Formula, Case, Theory, Effective coordination number of N, Mean bond length of N [Å]
"(Ca, Zr) co-doped layered hexagonal AlN with 16.7% Ca and 16.7% Zr on the cation sites, layers held flat", "clamped to the wurtzite phase's (0001) plane at +2% biaxial strain, one quasi-random Al32Ca8Zr8N48 cell", r2SCAN+rVV10, 3.5, 1.953
layered hexagonal (held flat) AlN with Ga on 4.17% of the cation sites and Gd on 4.17% of the cation sites, "stress-free, one quasi-random Al44Ga2Gd2N48 cell", r2SCAN+rVV10, 4.5, 1.956
"(In, Gd) co-doped layered hexagonal AlN with 12.5% In and 12.5% Gd on the cation sites, layers held flat", "stress-free, one quasi-random Al36In6Gd6N48 cell", r2SCAN+rVV10, 3.9, 1.989
zinc blende GaN with Zn on 25% of the cation sites and Ge on 25% of the cation sites, "stress-free, one quasi-random Ga24Zn12Ge12N48 cell", r2SCAN+rVV10, 3.8, 1.934
zinc blende AlN co-doped with 25% Zn and 25% Ge on the cation sites, "stress-free, one quasi-random Al24Zn12Ge12N48 cell", r2SCAN+rVV10, 3.8, 1.904
layered hexagonal (held flat) GaN with Mg on 6.25% of the cation sites and W on 2.08% of the cation sites, "stress-free, one quasi-random Ga44Mg3WN48 cell", r2SCAN+rVV10, 3.6, 1.950
zinc blende GaN co-doped with 8.33% Ca and 4.17% Nb on the cation sites, "stress-free, one quasi-random Ga42Ca4Nb2N48 cell", r2SCAN+rVV10, 3.8, 1.958
NaCl-type AlN with 2.08% Li and 4.17% Ti substitution on the cation sublattice, "stress-free, one quasi-random Al45Ti2LiN48 cell", r2SCAN+rVV10, 6.0, 2.022
"(Be, Ge) co-doped layered hexagonal GaN with 4.17% Be and 4.17% Ge on the cation sites, layers held flat", "stress-free, one quasi-random Ga44Be2Ge2N48 cell", r2SCAN+rVV10, 3.4, 1.912
layered hexagonal (held flat) GaN with Zn on 8.33% of the cation sites and Zr on 8.33% of the cation sites, "clamped to the wurtzite phase's (0001) plane at 0% biaxial strain, one quasi-random Ga40Zn4Zr4N48 cell", r2SCAN+rVV10, 3.1, 1.875
"(Be, Si) co-doped layered hexagonal GaN with 25% Be and 25% Si on the cation sites, layers held flat", "stress-free, one quasi-random Ga24Be12Si12N48 cell", r2SCAN+rVV10, 3.2, 1.803
NaCl-type GaN with 37.5% Zn and 12.5% Mo substitution on the cation sublattice, "stress-free, one quasi-random Ga24Zn18Mo6N48 cell", r2SCAN+rVV10, 4.9, 2.085
rock salt AlN with Be on 4.17% of the cation sites and Sn on 4.17% of the cation sites, "stress-free, one quasi-random Al44Be2Sn2N48 cell", r2SCAN+rVV10, 5.8, 2.017
"(Be, Si) co-doped layered hexagonal GaN with 4.17% Be and 4.17% Si on the cation sites, layers held flat", "stress-free, one quasi-random Ga44Be2Si2N48 cell", r2SCAN+rVV10, 3.4, 1.906